When gaseous PO(OH) (name: hydroxooxophosphorus) is calculated with binary-encounter-Bethe (BEB) theory on Hartree-Fock orbitals with an ωB97M-V threshold (remark: not checked against measurements), the electron-impact ionization rate coefficient (Maxwellian electrons, kT = 2 eV) is 6.3e-17 m³/s, the electron-impact ionization rate coefficient (Maxwellian electrons, kT = 3 eV) is 6.5e-16 m³/s, the electron-impact ionization rate coefficient (Maxwellian electrons, kT = 5 eV) is 5.2e-15 m³/s and the electron-impact ionization rate coefficient (Maxwellian electrons, kT = 10 eV) is 3.2e-14 m³/s.
When gaseous Ni(dmap) (name: (1-dimethylamino-2-propoxo)nickel) is calculated with binary-encounter-Bethe (BEB) theory on Hartree-Fock orbitals with an ωB97M-V threshold (remark: not checked against measurements; Hartree-Fock's electronic state may differ from DFT's), the electron-impact ionization rate coefficient (Maxwellian electrons, kT = 2 eV) is 1.1e-15 m³/s, the electron-impact ionization rate coefficient (Maxwellian electrons, kT = 3 eV) is 5.3e-15 m³/s, the electron-impact ionization rate coefficient (Maxwellian electrons, kT = 5 eV) is 2.6e-14 m³/s and the electron-impact ionization rate coefficient (Maxwellian electrons, kT = 10 eV) is 1.2e-13 m³/s.
We ran binary-encounter-Bethe (BEB) theory on Hartree-Fock orbitals with an ωB97M-V threshold on gaseous WBr2 (name: tungsten dibromide) (remark: not checked against measurements; Hartree-Fock's electronic state may differ from DFT's) and found that its electron-impact ionization rate coefficient (Maxwellian electrons, kT = 2 eV) is 5e-16 m³/s, its electron-impact ionization rate coefficient (Maxwellian electrons, kT = 3 eV) is 3.8e-15 m³/s, its electron-impact ionization rate coefficient (Maxwellian electrons, kT = 5 eV) is 2.3e-14 m³/s and its electron-impact ionization rate coefficient (Maxwellian electrons, kT = 10 eV) is 1.1e-13 m³/s.
We ran binary-encounter-Bethe (BEB) theory on Hartree-Fock orbitals with an ωB97M-V threshold on gaseous GeMe(OH)2 (name: dihydroxo(methyl)germanium) (remark: not checked against measurements) and found that its electron-impact ionization rate coefficient (Maxwellian electrons, kT = 2 eV) is 2.8e-16 m³/s, its electron-impact ionization rate coefficient (Maxwellian electrons, kT = 3 eV) is 1.8e-15 m³/s, its electron-impact ionization rate coefficient (Maxwellian electrons, kT = 5 eV) is 1.1e-14 m³/s and its electron-impact ionization rate coefficient (Maxwellian electrons, kT = 10 eV) is 6e-14 m³/s.
We ran binary-encounter-Bethe (BEB) theory on Hartree-Fock orbitals with an ωB97M-V threshold on gaseous [InBr3]2 (name: indium tribromide dimer) (remark: not checked against measurements) and found that its electron-impact ionization rate coefficient (Maxwellian electrons, kT = 2 eV) is 7.1e-16 m³/s, its electron-impact ionization rate coefficient (Maxwellian electrons, kT = 3 eV) is 6.4e-15 m³/s, its electron-impact ionization rate coefficient (Maxwellian electrons, kT = 5 eV) is 4.3e-14 m³/s and its electron-impact ionization rate coefficient (Maxwellian electrons, kT = 10 eV) is 2.2e-13 m³/s.
We ran binary-encounter-Bethe (BEB) theory on Hartree-Fock orbitals with an ωB97M-V threshold on gaseous SbMe2 (name: dimethylantimony) (remark: not checked against measurements) and found that its electron-impact ionization rate coefficient (Maxwellian electrons, kT = 2 eV) is 8.3e-16 m³/s, its electron-impact ionization rate coefficient (Maxwellian electrons, kT = 3 eV) is 4.7e-15 m³/s, its electron-impact ionization rate coefficient (Maxwellian electrons, kT = 5 eV) is 2.3e-14 m³/s and its electron-impact ionization rate coefficient (Maxwellian electrons, kT = 10 eV) is 9.5e-14 m³/s.
We ran binary-encounter-Bethe (BEB) theory on Hartree-Fock orbitals with an ωB97M-V threshold on gaseous Ir(NH3) (name: ammineiridium) (remark: not checked against measurements; Hartree-Fock's electronic state may differ from DFT's) and found that its electron-impact ionization rate coefficient (Maxwellian electrons, kT = 2 eV) is 1.5e-15 m³/s, its electron-impact ionization rate coefficient (Maxwellian electrons, kT = 3 eV) is 7.2e-15 m³/s, its electron-impact ionization rate coefficient (Maxwellian electrons, kT = 5 eV) is 3e-14 m³/s and its electron-impact ionization rate coefficient (Maxwellian electrons, kT = 10 eV) is 1.1e-13 m³/s.
When gaseous Se(CF3) (name: (trifluoromethyl)selenium) is calculated with binary-encounter-Bethe (BEB) theory on Hartree-Fock orbitals with an ωB97M-V threshold (remark: not checked against measurements), the electron-impact ionization rate coefficient (Maxwellian electrons, kT = 2 eV) is 1.3e-16 m³/s, the electron-impact ionization rate coefficient (Maxwellian electrons, kT = 3 eV) is 1.1e-15 m³/s, the electron-impact ionization rate coefficient (Maxwellian electrons, kT = 5 eV) is 7.6e-15 m³/s and the electron-impact ionization rate coefficient (Maxwellian electrons, kT = 10 eV) is 4.2e-14 m³/s.
When gaseous SiEt(NMe2)2 (name: bis(dimethylamido)(ethyl)silicon) is calculated with binary-encounter-Bethe (BEB) theory on Hartree-Fock orbitals with an ωB97M-V threshold (remark: not checked against measurements), the electron-impact ionization rate coefficient (Maxwellian electrons, kT = 2 eV) is 1.2e-15 m³/s, the electron-impact ionization rate coefficient (Maxwellian electrons, kT = 3 eV) is 6.6e-15 m³/s, the electron-impact ionization rate coefficient (Maxwellian electrons, kT = 5 eV) is 3.5e-14 m³/s and the electron-impact ionization rate coefficient (Maxwellian electrons, kT = 10 eV) is 1.7e-13 m³/s.
When gaseous Cu(dmap)2 (name: bis(1-dimethylamino-2-propoxo)copper) is calculated with binary-encounter-Bethe (BEB) theory on Hartree-Fock orbitals with an ωB97M-V threshold (remark: not checked against measurements; its ionization threshold is unsure; Hartree-Fock's electronic state may differ from DFT's), the electron-impact ionization rate coefficient (Maxwellian electrons, kT = 2 eV) is 6.6e-16 m³/s, the electron-impact ionization rate coefficient (Maxwellian electrons, kT = 3 eV) is 5.3e-15 m³/s, the electron-impact ionization rate coefficient (Maxwellian electrons, kT = 5 eV) is 3.7e-14 m³/s and the electron-impact ionization rate coefficient (Maxwellian electrons, kT = 10 eV) is 2.1e-13 m³/s.
When gaseous Fe(OH)2 (name: dihydroxoiron) is calculated with binary-encounter-Bethe (BEB) theory on Hartree-Fock orbitals with an ωB97M-V threshold (remark: not checked against measurements; Hartree-Fock's electronic state may differ from DFT's), the electron-impact ionization rate coefficient (Maxwellian electrons, kT = 2 eV) is 1.4e-16 m³/s, the electron-impact ionization rate coefficient (Maxwellian electrons, kT = 3 eV) is 1.1e-15 m³/s, the electron-impact ionization rate coefficient (Maxwellian electrons, kT = 5 eV) is 7.6e-15 m³/s and the electron-impact ionization rate coefficient (Maxwellian electrons, kT = 10 eV) is 4.2e-14 m³/s.
When gaseous SiF2BrI (name: bromodifluoroiodosilane) is calculated with binary-encounter-Bethe (BEB) theory on Hartree-Fock orbitals with an ωB97M-V threshold (remark: not checked against measurements), the electron-impact ionization rate coefficient (Maxwellian electrons, kT = 2 eV) is 2.9e-16 m³/s, the electron-impact ionization rate coefficient (Maxwellian electrons, kT = 3 eV) is 2.5e-15 m³/s, the electron-impact ionization rate coefficient (Maxwellian electrons, kT = 5 eV) is 1.7e-14 m³/s and the electron-impact ionization rate coefficient (Maxwellian electrons, kT = 10 eV) is 8.6e-14 m³/s.
When gaseous LaCl3 (name: lanthanum trichloride) is calculated with binary-encounter-Bethe (BEB) theory on Hartree-Fock orbitals with an ωB97M-V threshold (remark: not checked against measurements; Hartree-Fock's electronic state may differ from DFT's), the electron-impact ionization rate coefficient (Maxwellian electrons, kT = 2 eV) is 2.9e-16 m³/s, the electron-impact ionization rate coefficient (Maxwellian electrons, kT = 3 eV) is 2.8e-15 m³/s, the electron-impact ionization rate coefficient (Maxwellian electrons, kT = 5 eV) is 2e-14 m³/s and the electron-impact ionization rate coefficient (Maxwellian electrons, kT = 10 eV) is 1e-13 m³/s.
We ran binary-encounter-Bethe (BEB) theory on Hartree-Fock orbitals with an ωB97M-V threshold on gaseous CH2FCHF2 (name: 1,1,2-trifluoroethane) (remark: not checked against measurements; its ionization threshold is unsure) and found that its electron-impact ionization rate coefficient (Maxwellian electrons, kT = 2 eV) is 2.2e-17 m³/s, its electron-impact ionization rate coefficient (Maxwellian electrons, kT = 3 eV) is 3.1e-16 m³/s, its electron-impact ionization rate coefficient (Maxwellian electrons, kT = 5 eV) is 3.3e-15 m³/s and its electron-impact ionization rate coefficient (Maxwellian electrons, kT = 10 eV) is 2.7e-14 m³/s.
When gaseous MgEt2 (name: diethylmagnesium) is calculated with binary-encounter-Bethe (BEB) theory on Hartree-Fock orbitals with an ωB97M-V threshold (remark: not checked against measurements), the electron-impact ionization rate coefficient (Maxwellian electrons, kT = 2 eV) is 7e-16 m³/s, the electron-impact ionization rate coefficient (Maxwellian electrons, kT = 3 eV) is 4.5e-15 m³/s, the electron-impact ionization rate coefficient (Maxwellian electrons, kT = 5 eV) is 2.5e-14 m³/s and the electron-impact ionization rate coefficient (Maxwellian electrons, kT = 10 eV) is 1.2e-13 m³/s.
When gaseous MoCl5(AsH3) (name: (arsine)pentachloromolybdenum) is calculated with binary-encounter-Bethe (BEB) theory on Hartree-Fock orbitals with an ωB97M-V threshold (remark: not checked against measurements; its ionization threshold is unsure; Hartree-Fock's electronic state may differ from DFT's), the electron-impact ionization rate coefficient (Maxwellian electrons, kT = 2 eV) is 4.1e-16 m³/s, the electron-impact ionization rate coefficient (Maxwellian electrons, kT = 3 eV) is 3.9e-15 m³/s, the electron-impact ionization rate coefficient (Maxwellian electrons, kT = 5 eV) is 2.9e-14 m³/s and the electron-impact ionization rate coefficient (Maxwellian electrons, kT = 10 eV) is 1.6e-13 m³/s.
When gaseous Mo(CO)5(PMe3) (name: pentacarbonyl(trimethylphosphine)molybdenum) is calculated with binary-encounter-Bethe (BEB) theory on Hartree-Fock orbitals with an ωB97M-V threshold (remark: not checked against measurements; Hartree-Fock's electronic state may differ from DFT's), the electron-impact ionization rate coefficient (Maxwellian electrons, kT = 2 eV) is 1.4e-15 m³/s, the electron-impact ionization rate coefficient (Maxwellian electrons, kT = 3 eV) is 7.9e-15 m³/s, the electron-impact ionization rate coefficient (Maxwellian electrons, kT = 5 eV) is 4e-14 m³/s and the electron-impact ionization rate coefficient (Maxwellian electrons, kT = 10 eV) is 1.9e-13 m³/s.
We ran binary-encounter-Bethe (BEB) theory on Hartree-Fock orbitals with an ωB97M-V threshold on gaseous AlCl2(NMe3) (name: dichloro(trimethylamine)aluminium) (remark: not checked against measurements) and found that its electron-impact ionization rate coefficient (Maxwellian electrons, kT = 2 eV) is 1e-15 m³/s, its electron-impact ionization rate coefficient (Maxwellian electrons, kT = 3 eV) is 5.5e-15 m³/s, its electron-impact ionization rate coefficient (Maxwellian electrons, kT = 5 eV) is 2.9e-14 m³/s and its electron-impact ionization rate coefficient (Maxwellian electrons, kT = 10 eV) is 1.4e-13 m³/s.
When gaseous IF4 (name: iodine tetrafluoride) is calculated with binary-encounter-Bethe (BEB) theory on Hartree-Fock orbitals with an ωB97M-V threshold (remark: not checked against measurements), the electron-impact ionization rate coefficient (Maxwellian electrons, kT = 2 eV) is 2.4e-17 m³/s, the electron-impact ionization rate coefficient (Maxwellian electrons, kT = 3 eV) is 3.2e-16 m³/s, the electron-impact ionization rate coefficient (Maxwellian electrons, kT = 5 eV) is 3.4e-15 m³/s and the electron-impact ionization rate coefficient (Maxwellian electrons, kT = 10 eV) is 2.8e-14 m³/s.
When gaseous Ru(CO)3(PH3) (name: tricarbonyl(phosphine)ruthenium) is calculated with binary-encounter-Bethe (BEB) theory on Hartree-Fock orbitals with an ωB97M-V threshold (remark: not checked against measurements; Hartree-Fock's electronic state may differ from DFT's), the electron-impact ionization rate coefficient (Maxwellian electrons, kT = 2 eV) is 7.5e-16 m³/s, the electron-impact ionization rate coefficient (Maxwellian electrons, kT = 3 eV) is 4.5e-15 m³/s, the electron-impact ionization rate coefficient (Maxwellian electrons, kT = 5 eV) is 2.4e-14 m³/s and the electron-impact ionization rate coefficient (Maxwellian electrons, kT = 10 eV) is 1.2e-13 m³/s.
When gaseous ZnMe2(py) (name: dimethyl(pyridine)zinc) is calculated with binary-encounter-Bethe (BEB) theory on Hartree-Fock orbitals with an ωB97M-V threshold (remark: not checked against measurements), the electron-impact ionization rate coefficient (Maxwellian electrons, kT = 2 eV) is 6.5e-16 m³/s, the electron-impact ionization rate coefficient (Maxwellian electrons, kT = 3 eV) is 4.7e-15 m³/s, the electron-impact ionization rate coefficient (Maxwellian electrons, kT = 5 eV) is 2.8e-14 m³/s and the electron-impact ionization rate coefficient (Maxwellian electrons, kT = 10 eV) is 1.4e-13 m³/s.
We ran binary-encounter-Bethe (BEB) theory on Hartree-Fock orbitals with an ωB97M-V threshold on gaseous BCl2(StBu) (name: (tert-butanethiolato)dichloroborane) (remark: not checked against measurements) and found that its electron-impact ionization rate coefficient (Maxwellian electrons, kT = 2 eV) is 3.8e-16 m³/s, its electron-impact ionization rate coefficient (Maxwellian electrons, kT = 3 eV) is 3.4e-15 m³/s, its electron-impact ionization rate coefficient (Maxwellian electrons, kT = 5 eV) is 2.5e-14 m³/s and its electron-impact ionization rate coefficient (Maxwellian electrons, kT = 10 eV) is 1.4e-13 m³/s.
We ran binary-encounter-Bethe (BEB) theory on Hartree-Fock orbitals with an ωB97M-V threshold on gaseous PF2 (name: phosphorus difluoride) (remark: not checked against measurements) and found that its electron-impact ionization rate coefficient (Maxwellian electrons, kT = 2 eV) is 1.3e-16 m³/s, its electron-impact ionization rate coefficient (Maxwellian electrons, kT = 3 eV) is 8.4e-16 m³/s, its electron-impact ionization rate coefficient (Maxwellian electrons, kT = 5 eV) is 4.9e-15 m³/s and its electron-impact ionization rate coefficient (Maxwellian electrons, kT = 10 eV) is 2.6e-14 m³/s.
When gaseous VBr2 (name: vanadium dibromide) is calculated with binary-encounter-Bethe (BEB) theory on Hartree-Fock orbitals with an ωB97M-V threshold (remark: not checked against measurements; Hartree-Fock's electronic state may differ from DFT's; may be too high, from the shift of the highest orbital), the electron-impact ionization rate coefficient (Maxwellian electrons, kT = 2 eV) is 8.2e-16 m³/s, the electron-impact ionization rate coefficient (Maxwellian electrons, kT = 3 eV) is 5.5e-15 m³/s, the electron-impact ionization rate coefficient (Maxwellian electrons, kT = 5 eV) is 2.9e-14 m³/s and the electron-impact ionization rate coefficient (Maxwellian electrons, kT = 10 eV) is 1.2e-13 m³/s.